Calculated properties

* wurtzite ZnO (P6_3mc), indium–nitrogen defect pair (InZn–NO), most stable geometry for each charge state: r2SCAN meta-GGA (remark: not checked against measurements) P_min (q = 0), lowest principal value of the elastic dipole tensor P_ij (P > 0 for expansion) 6.8 eV, middle principal value of the elastic dipole tensor P_ij at q = 0 (positive = expands the crystal) 7.5 eV, highest principal component of the elastic dipole tensor, P_max (charge state 0, positive for expansion of the host) 7.5 eV
* the reaction Ni(CH2CHCH2)(Cp)* → Ni(cyclo[CCHCHCHCH])(CH2CHCH2)* + H* on Ni-terminated δ-Ni2Si(100) (axes b < a < c) precovered with 7.6 H per nm², 1.05 nm² cell: harmonic transition-state theory on optB88-vdW//rev-vdW-DF2 (remark: the same calculation in rev-vdW-DF2 missed its lab check on clean surfaces' barriers; the layer rearranges into a higher form than its reference, and a lower one may exist; DFT didn't follow the whole path; may be too fast, as any rise to the separated fragments isn't counted) log10 of the reactive sticking probability at 300 °C, assuming no blocking by the layer -0.8
* amorphous In-Zn oxide (In:Zn = 1:1), O atom (bonded to 3 In and 1 Zn; 3.91 Å from the defect) at interstitial H (charge +1; as a hydroxyl; nearest metals Zn at 2.2 Å, In at 2.6 Å, In at 2.7 Å, In at 2.7 Å and In at 2.9 Å): LAK on r²SCAN geometries (remark: such values missed their lab check; a learned potential made the glass) nuclear quadrupole coupling constant C_Q of ¹⁷O -2.22 MHz
* the gas-phase addition MoO2Cl2 + HF → MoO(OH)Cl2F: transition-state theory with Eckart tunneling on CCSD(T)//ωB97X-D3(BJ) (remark: not checked against measurements; may be far slower at low pressure; its basis overbinds saddles with such heavy atoms, so the barrier is probably too low) common logarithm of the high-pressure limiting rate coefficient in cm³ molecule⁻¹ s⁻¹ at 100 °C -23.2, common logarithm of the high-pressure limiting rate coefficient in cm³ molecule⁻¹ s⁻¹ at 200 °C -21.1, common logarithm of the high-pressure limiting rate coefficient in cm³ molecule⁻¹ s⁻¹ at 300 °C -19.7, common logarithm of the high-pressure limiting rate coefficient in cm³ molecule⁻¹ s⁻¹ at 400 °C -18.7
* gaseous MnHCp: ωB97M-V//ωB97X-D3(BJ) GS spin multiplicity 6
* amorphous gallium zinc oxide with an atomic Ga:Zn ratio of 1:5, Zn atom (bonded to 4 O at 1.93 to 2.05 Å), defect-free, melt-quenched sample 4: LAK on r²SCAN geometries (remark: such values missed their lab check; a learned potential made the glass) nuclear quadrupole coupling constant C_Q of ⁶⁷Zn 16.3 MHz
* zincblende GeSi (F-43m), silicon-site cerium (CeSi): DD-RSH-CAM (remark: not converged with the cell's size; less sure for a partly filled d or f shell; a charge may not be stable; not checked against measurements) E(+/0) - E_VBM 0.45 eV, donor ionization energy (+/0) 0.56 eV, acceptor ionization energy (0/-) 0.47 eV, E_CBM - E(0/-) 0.53 eV
* polar o-phase (Pca21) ZrO2 (011) film with 8 layers of metal ions and vacuum on both sides, polar direction c, strained -1.5% along both in-plane directions, no surface passivation: r²SCAN+rVV10 (remark: not checked against measurements; it may have no barrier to the lower form; only metastable) ⟨d_M–O⟩ for μ_2-O at the negative polar surface 2.01 angstrom, mean QTAIM charge of O coordinated by 2 cations at the negative-polarization surface -1.25 e, ⟨d_M–O⟩ for μ_3-O at the negative polar surface 2.13 angstrom, mean QTAIM charge of O coordinated by 3 cations at the negative-polarization surface -1.31 e
* Si vacancy near the SiO2/4H-SiC(1-100) interface, 1.0 Å into 4H-SiC from interface 1, site bonded to 3 C + 1 O: TASK (remark: one site in one model; the defect moves or rebonds away from this site; includes a wider rearrangement of the stack; the same calculation in HSE06 missed its lab check) position of the +2/+1 charge transition level relative to the valence-band maximum of 4H-SiC 1.22 eV, position of the +1/0 charge transition level relative to the valence-band maximum of 4H-SiC 0.77 eV, position of the 0/-1 charge transition level relative to the valence-band maximum of 4H-SiC 2.00 eV
* amorphous indium gallium zinc oxide with an atomic ratio of In:Ga:Zn = 2:1:3, O atom (bonded to 4 Zn; 3.95 Å from the defect) at interstitial H (charge +1; as a hydroxyl; nearest metals Zn at 2.4 Å, In at 2.7 Å, In at 2.7 Å, Zn at 2.9 Å and Zn at 3.0 Å): LAK on r²SCAN geometries (remark: such values missed their lab check; a learned potential made the glass) nuclear quadrupole coupling constant C_Q of ¹⁷O 1.61 MHz
* rocksalt MgO, magnesium-site silver (AgMg), charge 0, spin 1/2, about D4h symmetry, nucleus: O with 5 Mg at 1.99 to 2.12 Å and 1 Ag at 2.26 Å, 2.26 Å from the atom with the most spin, mean of 4 alike: r²SCAN on HSE06 geometries (remark: in a test radical the isotropic part was over 25% off the all-electron value) isotropic hyperfine parameter a for ¹⁷O -13.7 MHz, A_dip(¹⁷O) (A∥ = A_iso + 2A_dip) -8.30 MHz
* 2H-decorated Si vacancy near the Si4O5N2/Si(001) interface, d_int = 3.4 Å (in Si, from interface #1): HISS (remark: one site in one model; a nearby site is lower; a lower state of another sort isn't counted; a broken-symmetry spin state; not checked against measurements) passivation reaction energy referenced to molecular H2 (E_F at Si mid-gap, negative = exothermic) -2.13 eV